DFT results

| Formula | Symmetry | Case | Theory | Remark | Defect formation energy [eV] |
|---|---|---|---|---|---|
| Ba1 Fe2 Se3 | Cmcm, #63 | neutral selenium vacancy (4-fold site), vs. pure elements, 24 atoms/cell | LDA | doubtful | 3.5 |
| Hf1 Pt1 Si2 | Pmn2_1, #31 | neutral silicon antisite on the platinum site, vs. pure elements, 32 atoms/cell | PBEsol | - | 2.3 |
| delta-TiH2 | Fm-3m, #225 | neutral nitrogen at an interstitial site, supercell of 48 atoms, under hydrogen-rich conditions | PBE | doubtful: it includes the strain energy of another functional's geometry | 0.5 |
| N4 Ta1 W3 | C2, #5 | neutral carbon at an interstitial site, vs. pure elements, 24 atoms/cell | PET-MAD-S 1.6 (machine-learned potential) | - | 3.4 |
| ordered W0.5Mo0.5N | Pmm2, #25 | neutral hydrogen at an interstitial site, vs. pure elements, 32 atoms/cell | PET-OMAD-S (machine-learned potential) | - | 1.2 |
| O4 Si1 Ti1 | P2, #3 | neutral titanium vacancy (site 2 of 3), vs. pure elements, 36 atoms/cell | PBE | - | 14.7 |
| zinc-blende InAs | F-43m | neutral As-on-In antisite, 32-atom cell, In-rich | PBE | - | 2.0 |
| Ge1 Si11 | P3m1, #156 | neutral silicon vacancy (site 3 of 11), supercell of 48 atoms, under silicon-rich conditions | MACE-MPA-0 (machine-learned potential) | - | 2.8 |
| ordered Sn0.375Si0.625 | R3m, #160 | neutral silicon vacancy (site 3 of 5), supercell of 32 atoms, under silicon-rich conditions | RPBE | doubtful: it includes the strain energy of another functional's geometry | 1.6 |
| Mo1 Se2 Te2 Ti1 | P3m1, #156 | neutral tellurium antisite on the selenium site (next to 3 Mo), vs. pure elements, 24 atoms/cell | rev-vdW-DF2 | - | 0.5 |
| Co2HfSi2 | I4/mmm | neutral Si vacancy, 25-atom cell, from the pure elements | SevenNet-l3i5 (machine-learned potential) | - | 2.7 |
| Cd2 Hf1 O6 Zr1 | R3, #146 | neutral zirconium antisite on the cadmium site (site 2 of 2), vs. pure elements, 30 atoms/cell | RPBE | doubtful: it includes the strain energy of another functional's geometry | -3.1 |
| RuCuAl2 | Amm2 | neutral Ru vacancy (next to 8 Al, 3 Cu and 3 Ru), 24-atom cell, from the pure elements | PET-OMAD-S (machine-learned potential) | - | 1.8 |
| WC-type NbN | P-6m2 | neutral Nb vacancy, 36-atom cell, N-rich | PBE | doubtful: it includes the strain energy of another functional's geometry | 0.5 |
| ordered Sn0.5Si0.5O2 | P-42_1m, #113 | neutral silicon vacancy, vs. pure elements, 24 atoms/cell | PBE | doubtful: it includes the strain energy of another functional's geometry | 12.8 |
| As2 In4 P1 Sb1 | Cmmm, #65 | neutral interstitial phosphorus, vs. pure elements, 32 atoms/cell | r2SCAN | doubtful: it includes the strain energy of another functional's geometry | 1.1 |
| Bi4 P2 Se1 Te5 | P3m1, #156 | neutral bismuth vacancy (site 1 of 4), vs. pure elements, 36 atoms/cell | PW91 | - | 1.6 |
| TaC | I4/mmm | neutral C vacancy, under -1.6% of biaxial strain in the (001) plane, 32-atom cell, C-rich | PBEsol | doubtful: it includes the strain energy of another functional's geometry | 0.8 |
| Cd1 Sb1 Se3 | - | neutral antimony vacancy in a sheet, vs. pure elements, 30 atoms/cell | LDA | doubtful | 1.4 |
| Cu8O3S | P-42m | neutral S-on-Cu antisite (next to 2 O), 24-atom cell, from the pure elements | PBE | doubtful: it includes the strain energy of another functional's geometry | 1.2 |
| PdNiSi2 | Pmn21 | neutral Pd-on-Ni antisite, 32-atom cell, from the pure elements | SevenNet-l3i5 (machine-learned potential) | - | -0.1 |
| Au | Im-3m, #229 | neutral hydrogen at an interstitial site, vs. pure elements, 32 atoms/cell | PBE | - | 0.9 |
| Hf3ZrS5Se3 | Pm | neutral S vacancy (site 4 of 5), 36-atom cell, from the pure elements | PET-OMat-S+D3(BJ) (machine-learned potential) | - | 3.3 |
| ferroelectric LiTaO3 | - | neutral lithium vacancy, vs. pure elements, 40 atoms/cell | optB88-vdW | doubtful: it includes the strain energy of another functional's geometry | 5.4 |